TiTa4Fe6Sb5 (R3m) by DFT-r2SCAN -> net magnetic moment μ 0.06 μB/atom
Li5Ge3Sb (Amm2) by r²SCAN, for the best-conducting or the mean polarisation -> lowest plasmon energy ħω_p (highest-conductivity or averaged polarization) 14.37 eV